Simulation summary

We ran transition-state theory on ωB97M-V//r2SCAN+rVV10 on Si2Cl6 adsorbed on methylated amorphous SiO2 (a model of SiOCH), with 2.8 Si-CH3 and 1.4 OH per nm² (1.45 nm² cell, gas at 10 Pa) (remark: not checked against measurements; one patch of a glass that a learned potential made; the slab may have a lower form) and found that its log10 θ_eq of the intact molecule at 250 °C, neglecting reactions is -8.0.